Task: estimate the r2SCAN+rVV10 result for the etch step (*O)Si(OH)3 + H2O(g) → *OH + Si(OH)4(g) (H2O breaking the last Si-O back bond; once the site has reacted with 1 H2O) on SiO2(0001) (α-quartz, 9.7 geminal SiOH/nm²) (1.44 nm² slab model) (remark: not checked against measurements; a better way to the gas may need less).
Answer: E_des of the gaseous product 1.51 eV